r2SCAN+rVV10 run on Cs2ZnZrS4 (#70) finished: dNN(Zn–S) = 2.36 angstrom, dNN(Zr–S) = 2.40 angstrom, dNN(Cs–S) = 3.66 angstrom